formula & symmetry & functional & net spin moment [μB/atom] \\
\hline
FeRu$_3$Co$_2$Ni$_2$ & Fmm2 & HSE06 & 1.6 \\